First-principles data

Calculations on a surface Si atom (bonded to 3 N, and to O of the adsorbate; 0.2 Å below the adsorbate-free surface's top heavy atom) beside reacted O3 (split into O (on Si) and O2 (on N and Si)) on clean β-Si$_3$N$_4$(0001) surface (adsorbate coverage of 0.67 per nm²) with r2SCAN+rVV10 (remark: the surface is metastable, as it has a lower form; other products may be lower) yield a smallest bond length d(Si–N) of 1.62 Å, a maximum bond distance r$_{max}$(Si–N) of 1.83 Å and a Si–O bond length to the adsorbate of 1.67 Å.